DFT results

r²SCAN+rVV10 predicts that the (100) surface of BaMnPF [P4/nmm] (7.9 Å film) has a net magnetization of 0.98 μ_B/atom.

PET-OMat-S (machine-learned potential) gives CoMnS₃ [P2₁/m, no. 11] a GH of 45.06 GPa, an isotropic Young's modulus in the Voigt–Reuss–Hill (VRH) scheme of 109.2 GPa, a Hill-averaged Poisson ratio of 0.212, a vL (polycrystal) of 5.238 km s⁻¹, a transverse sound velocity vt of the polycrystalline aggregate of 3.168 km s⁻¹ and a θD from elastic constants of 417.8 K.